Calculated properties

compound	space group	method	G-modulus [GPa]	modulus of elasticity in tension [GPa]
Ru2In2O7	Fd-3m	r2SCAN	91	239
Mn2CaO4 marokite	-	r²SCAN+U	79	196
Ti4AlO2	P63/mmc	r2SCAN	122	299
Rh2Ni9O13	C2/m	r2SCAN	72	188
ZnSiP2	P-4m2	r2SCAN	59	146
Ir4Lu3Si4	Immm	LDA	94	244
NiGe7V8O32	Fmm2	r²SCAN+U	126	320
NaCu5S3	P6322	r²SCAN+rVV10	27	70
Ag3Nb4O12	Im-3	r2SCAN	85	222
Ti2ScO	P4/nmm	r2SCAN	50	133
Co2Zr4As5	P-3m1	r2SCAN	52	137
SnPt2Te3	C2/m	r2SCAN	23	59
Ac2Ba2GeSe2S	Pmma	r2SCAN	29	72
Ca3La3Os2O12	P1	r2SCAN	58	154
MoMgB4	Immm	r2SCAN	208	483
Ni5B3	I4/mcm	r2SCAN	98	262